Calculated properties

We ran HSE06 on orthorhombic RbMnO$_{4}$ (rubidium permanganate) in No. 62 and found that its calculated least direct gap is 3.38 eV and its calculated band gap with spin-orbit coupling is 3.35 eV.
We ran HSE06 on monoclinic Cs$_{2}$Tl$_{3}$NpO$_{6}$ (cesium thallium neptunium oxide) in No. 12 and found that its calculated least direct gap is 2.42 eV, its calculated band gap with spin-orbit coupling is 2.18 eV and its calculated least direct gap with spin-orbit coupling is 2.18 eV.
We ran HSE06 on triclinic Tl$_{2}$HgUCl$_{6}$ (thallium mercury uranium chloride) in No. 1 and found that its calculated least direct gap is 2.97 eV.
When tetragonal K$_{2}$PaUS$_{6}$ (potassium protactinium uranium sulfide) in No. 123 is calculated with HSE06, the calculated least direct gap is 1.70 eV.